Q: What does ωB97M-V/C-PCM//B3LYP-D4 with no outer waters give for the aqueous equilibrium [BF(OH)3]⁻ + HF ⇌ [BF2(OH)2]⁻ + H2O (remark: not checked against measurements, and ωB97M-V/SMD's mean absolute error on binding constants is 8.1 log units)?
A: The log K at 25 °C is 9.6.